Simulation summary

La4NiPt3Bi4 (space group P-43m) was studied in revTPSS, where its calculated E_gap equals 0.00 eV.